Simulation summary

Within r2SCAN on r2SCAN+rVV10 geometries, a surface O atom (bonded to H and 2 Hf, and to Hf of the adsorbate; 0.5 Å below the adsorbate-free surface's top heavy atom) beside reacted HfI4 (split into HfI3 (on Hf and O) and I (on Hf)) on hydroxylated m-HfO2(-111) slab with 2.3 singly coordinated and 2.3 bridge-bonded OH groups per nm² of surface (surface coverage 0.76 nm⁻²) (remark: other products may be lower) is found to have a Bader charge of O (ground state) of -1.35 e and a Bader charge of O (with the core hole, counting its charge) of -0.87 e.
Within r2SCAN on r2SCAN+rVV10 geometries, a surface O atom (bonded to Si, and to Si of the adsorbate; 0.4 Å below the adsorbate-free surface's top heavy atom) beside the adsorbed product of the step O-SiCl3* + H2O → O-SiCl2(OH)* + HCl (earlier: SiCl4 binds at O-H and loses Cl as HCl) on α-cristobalite SiO2(101) with 4.9 single silanols per nm² (coverage 0.61 per nm²) (remark: the product may have lower forms) is found to have a Bader charge of O (ground state) of -1.63 e and a Bader charge of O (with the core hole, counting its charge) of -0.92 e.
Within r2SCAN on r2SCAN+rVV10 geometries, a surface O atom (bonded to 2 Al, and to Ta of the adsorbate; 0.3 Å above the adsorbate-free surface's top heavy atom) beside reacted Ta(NMe2)5 (split into C8H24N4Ta (on Al and O) and C2H6N (on Al)) on Al2O3(0001) (α phase, clean surface) (surface coverage 0.73 nm⁻²) (remark: other products may be lower) is found to have a Bader charge of O (ground state) of -1.52 e and a Bader charge of O (with the core hole, counting its charge) of -0.91 e.